Computed values

## Hf2 Rh1 Zr1 in P4/mmm, -0.8% uniaxial strain along [110]
DFT (PBEsol) results
calculated bandgap: 0.0 eV

## Pt1 Se6 Sn1 Ti1 in Cm
DD-RSH-CAM results
calculated bandgap: 1.0 eV

## As1 Ga4 N2 P1 in P-42m
DFT (r2SCAN) results
calculated bandgap: 0.0 eV

## rhombohedral perovskite LaAlO3, +1.6% uniaxial strain along [0001], other dimensions held
HISS results
calculated bandgap: 6.0 eV
observed: unstrained LaAlO3 (perovskite, R-3c): band gap 5.6 eV

## As2 Hf1 Sn2 Zr1 in P4mm
LAK results
calculated bandgap: 0.0 eV

## CaAuAgGe2 in F222
hybrid DFT (HSE06) results
calculated bandgap: 0.0 eV

## Al1 In2 N6 Sc3 in P2/m
hybrid DFT (HSE06) results
calculated bandgap: 2.1 eV

## Mg3 Se1 Te5 Zn3 in Cm
DFT-LDA results
calculated bandgap: 1.1 eV

## Al2 Pd1 Pt1 Zr2 in P-6m2
hybrid DFT (HSE06) results
calculated bandgap: 0.0 eV

## CsRbLi2I4 in Imm2, +2% biaxial strain in the (100) plane, other dimensions held
hybrid DFT (HSE06) results
calculated bandgap: 4.6 eV

## Al1 As5 Ga2 In2 in I-4m2, +1.6% biaxial strain in the (001) plane
r2SCANh+SOC results
calculated bandgap: 1.1 eV

## Ag1 Ba1 Zn2 in Fm-3m, on the lattice of BaMgZn2
HSE12s results
calculated bandgap: 0.0 eV